crystal	symmetry	system	method	remark	defect formation energy [eV]
BiCuPd<sub>6</sub>	P4/mmm, no. 123	neutral palladium on the bismuth site, 32-atom cell, from the pure elements	r²SCAN+SOC	doubtful: it includes the strain energy of another functional's geometry	0.62
Nb5Fe4Si4	I4/m	neutral Nb-on-Fe antisite, 26-atom cell, from the pure elements	DFT (PBEsol)	doubtful: the cells may be in different spin or electronic states, so their differences needn't come from the stated change	1.25
Al<sub>5</sub>AgCoRu<sub>3</sub>	Cm, no. 8	neutral vacancy on the aluminum sublattice (next to 2 Ag, 4 Al, 1 Co and 3 Ru), 30-atom cell, from the pure elements	r2SCAN meta-GGA	-	1.85
Y<sub>2</sub>LaMg<sub>9</sub>	C2/m, no. 12	neutral vacancy on the magnesium sublattice (site 1 of 3), 36-atom cell, from the pure elements	OFR2	doubtful: it includes the strain energy of another functional's geometry	1.58
GaZnAuTi	Pmmm, no. 47	neutral gallium on the gold site, 32-atom cell, from the pure elements	HSE06 hybrid DFT	doubtful: it includes the strain energy of another functional's geometry	-0.44
InAl2AsSb2	P1	neutral O interstitial, 48-atom cell, from the pure elements	HSE06 hybrid DFT	doubtful: it includes the strain energy of another functional's geometry	-1.27
Al<sub>3</sub>In<sub>4</sub>P<sub>7</sub>	R3m, no. 160	neutral vacancy on the phosphorus sublattice (site 5 of 7), 42-atom cell, from the pure elements	r²SCAN+D3(BJ)-ATM	-	2.63
MgCdSTe	I212121	neutral S vacancy, 32-atom cell, from the pure elements	HSE06 hybrid DFT	doubtful: it includes the strain energy of another functional's geometry	3.33
Ge<sub>5</sub>S<sub>2</sub>Se<sub>2</sub>Te	Cm, no. 8	neutral tellurium on the selenium site (site 2 of 2), 30-atom cell, from the pure elements	SCAN+rVV10	doubtful: it includes the strain energy of another functional's geometry	0.51
Sr8PtBi5	I-4	neutral Sr vacancy (9-fold site), 28-atom cell, from the pure elements	DFT (PBEsol)	doubtful: a reported test of magnetic order or of stability may not show what is said of it	2.47
CdIn2GeO6	R3	neutral In-on-Ge antisite, 40-atom cell, from the pure elements	DFT (PBEsol)	-	2.47
Al<sub>2</sub>Te<sub>3</sub>	I4<sub>1</sub>md, no. 109	neutral vacancy on the tellurium sublattice (3-fold site), 40-atom cell, Te-rich	PET-OMat-S (machine-learned potential)	-	2.60